At the harmonic transition-state theory on RPBE//rev-vdW-DF2 level, the reaction Rh(MeCp)(chd)* → Rh(cyclo[C(CH2)CHCHCHCH])(chd)* + H* on Rh(100) (chd: 1,3-cyclohexadiene) shows a log10 of the reaction probability per collision from the gas (300 °C) of -9.0.
According to harmonic transition-state theory on RPBE//rev-vdW-DF2, the reaction Ir(MeCp)(cod)* → Ir(cyclo[C(CH2)CHCHCHCH])(cod)* + H* on Ir(111) precovered with 5.6 CO per nm² (1.61 nm² cell, cod: 1,5-cyclooctadiene) (remark: any barrier to entering the layer is left out; may be too fast, as any rise to the separated fragments isn't counted) has a log10 of the reaction probability per collision from the gas (300 °C, if the layer doesn't block it) of -22.1.
At the harmonic transition-state theory on r2SCAN+rVV10//rev-vdW-DF2 level, dissociation of adsorbed AlCl₃ into AlCl₂* and Cl* on Al-terminated Al₃Ta(110) bearing 8.6 CH₃ per nm² (surface cell area 1.4 nm²) (remark: the same calculation in rev-vdW-DF2 missed its lab check on clean surfaces' barriers; the layer has a lower arrangement that the search missed; any barrier to entering the layer is left out; no saddle was found on the path; may be too fast, as any rise to the separated fragments isn't counted) shows a log10 of the reaction probability per collision from the gas (300 °C, if the layer doesn't block it) of -10.6.
At the harmonic transition-state theory on r2SCAN+rVV10//rev-vdW-DF2 level, CH<sub>3</sub>CH<sub>2</sub>I(ads) → CH<sub>3</sub>CHI(ads) + H(ads) on Ru(0001) at an I precoverage of 4.9 nm⁻² (periodic surface cell of 1.02 square nanometres) (remark: the same calculation in rev-vdW-DF2 missed its lab check on clean surfaces' barriers; any barrier to entering the layer is left out) shows a log10 of the reaction probability per collision from the gas (300 °C, if the layer doesn't block it) of -4.6.
According to harmonic transition-state theory on rev-vdW-DF2, the reaction MoH2Cp2* → MoH2(cyclo[CCHCHCHCH])(Cp)* + H* on Mo(110) precovered with 10.3 CO per nm² (periodic surface cell of 1.75 square nanometres) (remark: this method missed its lab check on clean surfaces' barriers; the barrier may be far too high, as the path may not begin at the reactant's lowest pose; any barrier to entering the layer is left out; may be too fast, as any rise to the separated fragments isn't counted) has a log10 of the reaction probability per collision from the gas (300 °C, if the layer doesn't block it) of 0.0.
At the harmonic transition-state theory on RPBE//rev-vdW-DF2 level, the reaction Co(CO)<sub>4</sub>* → Co(CO)<sub>3</sub>* + CO* on Si-terminated CoSi<sub>2</sub>(111) whose surface already holds 5.4 CH<sub>3</sub> per nm² (periodic surface cell of 1.12 square nanometres) (remark: the surface itself rearranges; any barrier to entering the layer is left out; only an estimate, as no saddle converged; may be too fast, as any rise to the separated fragments isn't counted) shows a log10 of the reaction probability per collision from the gas (300 °C, if the layer doesn't block it) of -8.9.
At the harmonic transition-state theory on rev-vdW-DF2 level, the reaction SiH2I2* → SiH2I* + I* on Ni/Si-terminated NiSi(111) precovered with 1.9 acac per nm² (1.54 nm² cell, acac: acetylacetonate) (remark: this method missed its lab check on clean surfaces' barriers; any barrier to entering the layer is left out; no saddle was found on the path) shows a log10 of the reaction probability per collision from the gas (300 °C, if the layer doesn't block it) of -0.1.
According to harmonic transition-state theory on RPBE//rev-vdW-DF2, the reaction AlH3(N(CH3)3)* → AlH2(N(CH3)3)* + H* on Al-terminated Al3Ti(110) precovered with 3.6 N(CH3)2 per nm² (1.4 nm² cell) (remark: the layer rearranges into a higher form than its reference, and a lower one may exist; any barrier to entering the layer is left out; may be too fast, as any rise to the separated fragments isn't counted) has a log10 of the reaction probability per collision from the gas (300 °C, if the layer doesn't block it) of -14.8.
According to harmonic transition-state theory on RPBE//rev-vdW-DF2, the reaction SiHCl3* → SiCl3* + H* on Si-terminated PtSi(011) (axes b < a < c) precovered with 3.8 CH2CHCH2 per nm² (periodic surface cell of 1.58 square nanometres) (remark: the barrier may be too high, as the path starts above the reactants' lowest state; may be too fast, as any rise to the separated fragments isn't counted) has a log10 of the reaction probability per collision from the gas (300 °C, if the layer doesn't block it) of -18.0.
At the harmonic transition-state theory on rev-vdW-DF2 level, RhCl₃(ads) → RhCl₂(ads) + Cl(ads) on Si-terminated RhSi(011), MnP structure with axes b < a < c, at an H precoverage of 15.2 nm⁻² (surface cell area 1.58 nm²) (remark: this method missed its lab check on clean surfaces' barriers; the saddle has no imaginary mode on a rigid slab; may be too fast, as any rise to the separated fragments isn't counted) shows a log10 of the reaction probability per collision from the gas (300 °C, if the layer doesn't block it) of 0.0.
At the harmonic transition-state theory on RPBE//rev-vdW-DF2 level, the reaction Al(CH3)2Cl* → Al(CH3)Cl* + CH3* on Al/Co-terminated CoAl(110) precovered with 3.3 CH2CHCH2 per nm² (0.91 nm² cell) (remark: the barrier may be too high, as the path starts above the reactants' lowest state; the saddle has no imaginary mode on a rigid slab; may be too fast, as any rise to the separated fragments isn't counted) shows a log10 of the reaction probability per collision from the gas (300 °C, if the layer doesn't block it) of -15.4.
At the harmonic transition-state theory on rev-vdW-DF2 level, the reaction IrF6* → IrF5* + F* on Si-terminated IrSi(011) (axes b < a < c) precovered with 7.6 CH3 per nm² (1.57 nm² cell) (remark: this method missed its lab check on clean surfaces' barriers; the layer rearranges into a higher form than its reference, and a lower one may exist; any barrier to entering the layer is left out; may be too fast, as any rise to the separated fragments isn't counted) shows a log10 of the reaction probability per collision from the gas (300 °C, if the layer doesn't block it) of 0.0.